Computed values

pristine monoclinic HfO₂(1̄11), C atom (bonded to O and W, and to O of the surface) of intact adsorbed W(CO)6, areal coverage of 0.76 per square nanometer | r2SCAN on r2SCAN+rVV10 geometries | ground-state QTAIM charge of C 1.21 e
hydroxylated monoclinic ZrO2(-111), with 4.5 bridging OH per nm², C atom (in C9H17N2O3Zr; bonded to 2 H, N and O) of the adsorbed product of the step O-Zr(C5H5)(NMe2)2* + O3 → O-Zr(C5H5)(NMe2)(NMeCH2-OOOH)* (earlier: ZrCp(NMe2)3 binds at O-H and loses NMe2 as HNMe2), coverage 0.75 per nm² | r2SCAN on r2SCAN+rVV10 geometries (remark: the product may have lower forms) | ground-state QTAIM charge of C 0.72 e | Bader charge of C with the core hole (hole charge included) -0.31 e | increase in the adsorbate's Bader electron population with the core hole (an overestimate of the charge transfer) 0.20
β-Si₃N₄(0001) surface with 6.0 NH₂ and 6.0 NH groups per nm², C atom (in a molecule with no bond to the surface; bonded to H, C and 2 Co) of intact adsorbed dicobalt hexacarbonyl tert-butylacetylene, areal coverage of 0.67 per square nanometer | r2SCAN on r2SCAN+rVV10 geometries (remark: less sure, as electrons probably drifted into a level that the hole pulls down) | Bader charge of C with the core hole (hole charge included) -1.25 e | increase in the adsorbate's Bader electron population with the core hole (an overestimate of the charge transfer) 0.07
bare Ru(0001), C atom (bonded to H and 2 C, and to 3 Ru of the surface; one of 2 alike) of intact adsorbed NiCp2, coverage 0.99 per nm² | r2SCAN on r2SCAN+rVV10 geometries (remark: partly dissociated, with a bond stretched by over 18%) | ground-state QTAIM charge of C -0.20 e | Bader charge of C with the core hole (hole charge included) -1.18 e | increase in the adsorbate's Bader electron population with the core hole (an overestimate of the charge transfer) 0.86 | full span of initial-state C 1s XPS shifts within the set of like atoms (highest − lowest) 0.11 eV
clean Mo(110), C atom (bonded to 3 H and O) of intact adsorbed Hf(MeCp)2Me(OMe), areal coverage of 0.65 per square nanometer | r2SCAN on r2SCAN+rVV10 geometries (remark: partly dissociated, with a bond stretched by over 18%; at best metastable, as a reacted form is lower) | ground-state QTAIM charge of C 0.48 e | Bader charge of C with the core hole (hole charge included) -0.60 e | increase in the adsorbate's Bader electron population with the core hole (an overestimate of the charge transfer) 0.59